Simulation summary

| Formula | System | Functional | Remark | Harmonic wavenumber [cm-1] |
|---|---|---|---|---|
| α-cristobalite SiO$_{2}$(101) with a single-silanol density of 4.9 nm⁻² | band of the Ru-N stretch of NH2 bonded to N and Ru (mixed with the skeletal bend at NH bonded to N and Ru; one mode per cell) at the reacting site after the step O-Ru(EtCp)* + N2H4 → O-Ru(NHNH2)* + EtCpH (earlier: Ru(EtCp)(dmpd) binds at O-H and loses dmpd as Hdmpd; dmpd = 2,4-dimethylpentadienyl), cell area 1.6 nm² | rev-vdW-DF2 | such values missed their lab check in r2SCAN+rVV10; the product may have lower forms; less sure, as it couples to atoms that were held | 443 |